Computed values

According to PBEsol+SOC, Re substituting for Si in chalcopyrite MgSiP2 (I-42d) (1 in 8) (remark: doubtful: the moment doesn't fit the electron count, so bands are partly filled on this k-mesh) has a cell spin magnetic moment of 0.874 μ_B, a largest on-site spin moment of 0.436 μ_B and a largest absolute orbital contribution to an atom's magnetic moment of 0.006 μ_B.
At the r2SCAN meta-GGA level, Sn4Hg2Se2STe3 (Pm) shows an enthalpy of formation of -0.27 eV per atom.
According to DSH, a silver dopant on a silicon site (Ag_{Si}) (site 2 of 3) in SiO2 (C2/m, No. 12) (1 in 12) has a computed energy of the lowest unoccupied state relative to the highest occupied state of 5.538 eV, a cell spin magnetic moment of 1 μ_B and a largest on-site spin moment of 0.614 μ_B.
At the HISS+SOC level, a film with its surfaces parallel to the (10-10) planes of NaSrBi (about 7 Å thick (on the ordered crystal's own axes), with Ba for the outermost Sr) shows an electron affinity χ of 2.26 eV.